We ran DFT (LDA) on LiZnPS4 [I-4] (-1.5% biaxial strain in the (001) plane) and found that its strain energy is 0.882 meV/atom and its mean in-plane stress (negative in compression) is -0.468 GPa.

When ψ-Au3In2 (biaxial ε∥ = -1%, (0001) plane) is calculated with DFT-r2SCAN (remark: doubtful), the strain energy is 2.020 meV/atom.

We ran PET-OMat-S+D3(BJ) (machine-learned potential) on hexagonal In2SbI [No. 186] (biaxial ε∥ = -1%, (0001) plane) and found that its strain energy is 1.068 meV/atom and its mean in-plane stress (negative in compression) is -0.433 GPa.

We ran WC on rock salt quicklime [No. 225] (+3% (001) biaxial strain, out-of-plane dimension fixed) and found that its strain energy is 20.43 meV/atom and its mean in-plane stress (negative in compression) is 7.297 GPa.

When rhombohedral MoSi7C8 [No. 160] (+1% axial strain in the [0001] direction) is calculated with MACE-MPA-0 (machine-learned potential), the strain energy is 1.413 meV/atom and the tension-positive uniaxial stress is 4.191 GPa.

We ran DFT-PBEsol on trigonal Hg2Zn4Se3Te3 [No. 156] (shear strain of +6.75% between the [11-20] and [0001] directions) and found that its strain energy is 6.445 meV/atom and its shearing stress (τ) is 1.123 GPa.

When a sheet of BN (+1% biaxial strain in its plane) is calculated with PET-OMat-S (machine-learned potential), the strain energy is 5.778 meV/atom and the average in-plane stress (tensile positive) is 3.301 N/m.

When 21R-silicon carbide (+0.75% axial strain in the [0001] direction) is calculated with PET-OMat-S (machine-learned potential), the strain energy is 0.860 meV/atom and the tension-positive uniaxial stress is 3.657 GPa.

When tetragonal RhAuPb4 [No. 97] (biaxial ε∥ = -1%, (001) plane) is calculated with PET-OMat-S (machine-learned potential), the strain energy is 1.422 meV/atom and the mean in-plane stress (negative in compression) is -0.948 GPa.

We ran SCAN on hexagonal zinc sulphide (biaxial ε∥ = -0.5%, (0001) plane) and found that its strain energy is 0.736 meV/atom and its mean in-plane stress (negative in compression) is -0.855 GPa.

We ran DFT-PBE on Pt2NCl [P-4m2] (-0.8% biaxial strain in the (001) plane) and found that its strain energy is 1.048 meV/atom and its mean in-plane stress (negative in compression) is -1.185 GPa.

We ran PET-OMAD-S (machine-learned potential) on antiperovskite Cr3GaN [Pm-3m] (+3% uniaxial strain along [111]) and found that its strain energy is 7.152 meV/atom and its tension-positive uniaxial stress is 7.020 GPa.

We ran r²SCAN+rVV10 on 2H-tin(IV) sulfide (shear strain of +3.6% between the [1-100] and [0001] directions) and found that its strain energy is 0.761 meV/atom and its shearing stress (τ) is 0.291 GPa.

When monoclinic ordered Sn0.25Ge0.25Si0.5O2 [No. 10] (biaxial ε∥ = -2.4%, (001) plane) is calculated with DFT-PBE, the strain energy is 13.73 meV/atom and the mean in-plane stress (negative in compression) is -9.539 GPa.

When rhombohedral LuAl3O6 [No. 146] (biaxial ε∥ = +1.5%, (11-20) plane) is calculated with DFT-PBE, the strain energy is 4.211 meV/atom and the mean in-plane stress (negative in compression) is 4.667 GPa.

We ran rev-vdW-DF2 on orthorhombic ordered Sn0.5Ge0.5Se [No. 31] (biaxial ε∥ = -0.8%, (010) plane) and found that its strain energy is 0.981 meV/atom and its mean in-plane stress (negative in compression) is -0.712 GPa.